orthorhombic Ta5VMo6 in Immm
functional: r2SCAN
elastic constant (C44): 59.6 GPa
elastic constant (C55): 112 GPa
elastic constant (C66): 57.1 GPa